Within r2SCAN+SOC, Ba₂SrGa₃ (P-1) is found to have an excess enthalpy over a mechanical mixture of R-3m BaGa and R-3m SrGa of 2.182 meV atom⁻¹.